Within r2SCAN on HSE06 geometries, Ag on Si's site in diamond cubic Si (Fd-3m) (charge 0, spin 1/2, about Cs symmetry, nucleus: Si with 4 Si at 2.34 to 2.36 Å, 6.73 Å from the atom with the most spin, mean of 3 alike) (remark: not the lowest state that a search found; not HSE06's ground state; may be spin-contaminated; sensitive to the k-mesh; rough, as it's sensitive to the k-mesh; the isotropic part lacks core polarization) is found to have an isotropic ²⁹Si hyperfine coupling a of 20.6 MHz and an axial ²⁹Si hyperfine coupling b (A∥ = a + 2b) of 3.90 MHz.
Feᵢ in 4H-silicon carbide (4H polytype, charge +1, spin 3/2, about C3v symmetry, nucleus: Si with 4 C at 1.86 to 1.88 Å, 3.93 Å from the atom with the most spin, mean of 3 alike) was studied in DD-PBE0 on HSE06 geometries (remark: the isotropic part lacks core polarization), where its isotropic ²⁹Si hyperfine coupling a equals -11.3 MHz and its axial ²⁹Si hyperfine coupling b (A∥ = a + 2b) equals -1.29 MHz.